DFT results

wurtzite ZnO with Na on 8.33% of the cation sites and B on 8.33% of the cation sites (stress-free, one quasi-random Zn40Na4B4O48 cell) was studied in r2SCAN+rVV10, where its mean qB(Zn) equals 1.29 e, its mean qB(Na) equals 0.86 e, its mean qB(B) equals 2.41 e and its mean qB(O) equals -1.35 e.